Compound	Space group	System	Theory	Remark	Result
WPO$_5$	#15	S atom occupying an O lattice site (site 1 of 3), 1 in 20	r²SCAN	-	cell parameter a 7.064 angstrom; lattice parameter b 7.942 angstrom; c-axis lattice parameter 7.265 angstrom; ⟨d⟩ from the doped site to its 2 NNs 2.252 angstrom; relative change in volume per atom 0.373 %
In$_3$Se$_4$	#215	P atom occupying a Se lattice site, 1 in 16	r²SCAN	-	cell parameter a 5.976 angstrom; ⟨d⟩ from the doped site to its 3 NNs 2.521 angstrom; relative change in volume per atom -2.528 %
MgYAu4Zn2	R-3m	Lu substituting for Y, 1 in 4	r²SCAN	-	cell parameter a 4.492 angstrom; c-axis lattice parameter 24.99 angstrom; ⟨d⟩ from the doped site to its 14 NNs 3.184 angstrom; relative change in volume per atom -0.739 %
orthorhombic CaVO$_3$	#62	Cl atom occupying an O lattice site (5-fold site), 8.33% Cl	r²SCAN	-	cell parameter a 5.571 angstrom; lattice parameter b 7.551 angstrom; c-axis lattice parameter 5.478 angstrom; ⟨d⟩ from the doped site to its 2 NNs 2.350 angstrom; relative change in volume per atom 8.846 %
IrNi6Ag	P4/mmm	-	GGA-PBEsol	-	cell parameter a 3.602 angstrom; c-axis lattice parameter 7.177 angstrom; crystallographic density D$_x$ 11.63 g/cc; mean nearest-neighbour (NN) spacing 2.512 angstrom; average bond length from Ni to its 12 closest atoms 2.544 angstrom
anatase (TiO$_2$)	-	Sr atom occupying a Ti lattice site, 1 in 10	GGA-PBEsol	doubtful: the cell's symmetry or starting geometry may have kept it from a lower structure	cell parameter a 3.671 angstrom; c-axis lattice parameter 10.90 angstrom; ⟨d⟩ from the doped site to its 6 NNs 2.451 angstrom; relative change in volume per atom 7.915 %
zinc-blende BN	-	Sn atom occupying a B lattice site, 1 in 27	r²SCAN	-	cell parameter a 3.677 angstrom; ⟨d⟩ from the doped site to its 4 NNs 1.890 angstrom; relative change in volume per atom 5.382 %
MoP	#156	Ca atom occupying a Mo lattice site, 1 in 18	r²SCAN	-	cell parameter a 3.266 angstrom; c-axis lattice parameter 3.195 angstrom; ⟨d⟩ from the doped site to its 6 NNs 2.597 angstrom; relative change in volume per atom 2.342 %
ZrAg$_4$	-	(110)-oriented film, about 14 Å thick ({210} on the underlying cubic axes)	GGA-PBEsol	-	cell parameter a 4.080 angstrom; lattice parameter b 9.236 angstrom; mean nearest-neighbour (NN) spacing 2.863 angstrom; vertical distance between the top and bottom atoms 12.84 angstrom
AlSiSe	C2/m	-	r2SCAN+rVV10	-	cell parameter a 6.582 angstrom; lattice parameter b 3.802 angstrom; c-axis lattice parameter 11.43 angstrom; crystallographic density D$_x$ 3.172 g/cc; mean nearest-neighbour (NN) spacing 2.406 angstrom; average bond length from Se to its 3 closest atoms 2.454 angstrom
MgAg2GeS4	Pmn21	Si substituting for Ge, 1 in 4	r²SCAN	-	cell parameter a 7.655 angstrom; lattice parameter b 7.057 angstrom; c-axis lattice parameter 6.571 angstrom; ⟨d⟩ from the doped site to its 4 NNs 2.139 angstrom; relative change in volume per atom -0.769 %
HfZrAg	#129	Pb atom occupying an Ag lattice site, 1 in 8	r²SCAN	-	cell parameter a 3.165 angstrom; c-axis lattice parameter 12.73 angstrom; ⟨d⟩ from the doped site to its 12 NNs 3.093 angstrom; relative change in volume per atom 1.774 %
La$_2$YSb$_2$	#127	-	r²SCAN	-	cell parameter a 8.472 angstrom; c-axis lattice parameter 4.440 angstrom; crystallographic density D$_x$ 6.359 g/cc; mean nearest-neighbour (NN) spacing 3.211 angstrom; average bond length from Sb to its 9 closest atoms 3.355 angstrom
ordered Sn$_{0.3}$Ge$_{0.3}$Si$_{0.4}$	#8	-	r²SCAN	-	cell parameter a 13.69 angstrom; lattice parameter b 4.126 angstrom; c-axis lattice parameter 10.11 angstrom
FePTe	#14	-	r²SCAN	-	cell parameter a 6.048 angstrom; lattice parameter b 5.938 angstrom; c-axis lattice parameter 6.033 angstrom
Ti2Pd9Al	P4/mmm	Pb substituting for Al, 1 in 4	r²SCAN	-	cell parameter a 3.902 angstrom; c-axis lattice parameter 11.72 angstrom; ⟨d⟩ from the doped site to its 12 NNs 2.843 angstrom; relative change in volume per atom 1.353 %